{"formula": "InHgCl", "sg": "I4/mmm, tetragonal", "xc": "r2SCAN+rVV10", "(ρλ)_max (worst transport axis) [×10⁻¹⁶ Ω m²]": 351}
{"formula": "Al2Zn2AgCu2", "sg": "C2/m, monoclinic", "xc": "r²SCAN", "reflectance at 450 nm [%]": 70, "reflectance at 550 nm [%]": 74, "reflectance at 633 nm [%]": 76, "reflectance at 650 nm [%]": 77}